Computed values

At the r2SCAN level, a neutral Rh vacancy in Mg4RhNi (space group P4/mmm) (24-atom cell) shows an average outward displacement of the defect's nearest neighbors of -0.006 Å and a largest displacement of a host atom of 0.043 Å.
According to PBEsol, the (11-20) facet of SrNiCuSi (space group R3m) (10.1 Å film) has a calculated energy gap of 0.00 eV.
According to r2SCAN, the (010) facet of VCr5 (space group Cmmm) (18.0 Å film) has a surface energy σ of 3.56 J m⁻².
According to MS-B86bl, the (100) surface of TiAu4 (space group I4/m) (9.7 Å film) (remark: doubtful: it includes the strain energy of another functional's geometry) has a surface energy σ of 1.69 J m⁻².
According to PBEsol, S substituting for Br (next to 3 Pb) in a sheet of CaPb2Br6 (1 in 18) has a VBM depth below vacuum of 6.64 eV.
At the r2SCAN level, the (101) facet of Ca3Al2O6 (space group I4/mmm) (7.2 Å film) shows an electron affinity χ of 1.80 eV.
At the HSE06 level, a neutral In-on-Ga antisite in In6Ga (space group C2/m) (28-atom cell, In-rich) (remark: doubtful: it includes the strain energy of another functional's geometry) shows a formation energy of 0.20 eV.
At the LDA level, the (100) surface of Ba2Sr6Ca (space group C2/m) (18.7 Å film) shows a calculated energy gap of 0.00 eV.
According to HSE06, EuZn2Sb2 (space group P-3m1) (under -2% of biaxial strain in the (0001) plane (on the ordered crystal's own axes)) has a D(E) averaged from about 0.4 eV below to about 0.4 eV above EF of 0.040 states/eV per atom, a spin polarisation near the Fermi level of 57.11 % and a maximum site-projected spin moment of 6.930 μB.
According to r²SCAN+D3(BJ), Nb substituting for Mo (next to 4 S and 2 Se) in MoVS3Se (space group P1) (1 in 4) has a ΔE_sub of -0.70 eV.
At the PBEsol level, a neutral Pt-on-Co antisite (next to 2 Co, 8 Cu and 2 Pt) in Co2PtCu5 (space group Cmmm) (32-atom cell, from the pure elements) shows a formation energy of -0.56 eV.
According to rVV10, the (10-10) facet of Cs2KI3 (space group P-3m1) (13.6 Å film) has a VBM depth below vacuum of 5.34 eV.
At the r2SCAN level, K2Sr2Ge2O7 (space group P-3) (remark: doubtful: the cell is unstable against strain in DFT) shows a C11 of 28.70 GPa, a C12 of 52.84 GPa, a C13 of 6.92 GPa, a C33 of 55.45 GPa and a C44 of -3.35 GPa.
According to PBEsol, Zn substituting for Al in Sr3Pt4Al4 (space group I-42m) (1 in 12) has a ΔE_sub of 0.65 eV.
At the r2SCAN level, a neutral Ba vacancy (next to 10 Ba and 2 Ca) in Ba7Ca (space group Fm-3m) (32-atom cell) shows a D(E) averaged from about 0.4 eV below to about 0.4 eV above EF of 1.700 states/eV per atom.
At the PBEsol level, CuInTeS (space group Cc) shows an energy relative to the composition-weighted average of CuInS2 and CuInTe2 in their I-42d forms of 19.94 meV atom⁻¹.
At the PBEsol level, Os substituting for Fe in TiFeO4 (space group I-4m2) (1 in 5) (remark: doubtful) shows a ΔE_sub of 0.34 eV.
At the mTASK level, the (311) facet of L12-ordered Au3Cu (7.2 Å film) shows a work function Φ of 4.50 eV.
According to r2SCAN, the (10-10) surface of TiIrPt (space group P63/mmc) (11.3 Å film) has a D(E) averaged from about 0.2 eV below to about 0.2 eV above EF of 0.558 states/eV per atom.
At the HSE06+D3(BJ) level, Ga8Te3Se5 (space group P3m1) shows a calculated widest gap in the density of states around EF of 1.093 eV and a calculated electronic gap between occupied and empty levels of 1.093 eV.
According to r2SCAN, a neutral Cu monovacancy in KCuHfS3 (space group Cmcm) (36-atom cell, from the pure elements) has a formation energy of 1.16 eV.
According to r2SCAN, Ge substituting for P in In2PSb (space group P3m1) (1 in 9) has a unit-cell parameter a of 4.379 Å, a unit cell dimension c of 7.320 Å, an average distance from the dopant site to its 4 nearest neighbors of 2.624 Å and a change in cell volume per atom of 0.292 %.
At the HSE06 level, Pb4Sn4S2TeSe5 (space group Pm) shows a calculated energy gap of 0.42 eV.
At the PBEsol level, the (110) facet of TiFe3Al2 (space group P4/mmm) (12.2 Å film) shows a D(E) averaged from about 0.2 eV below to about 0.2 eV above EF of 0.933 states/eV per atom, a spin polarisation near the Fermi level of -32.23 % and a maximum site-projected spin moment of 1.991 μB.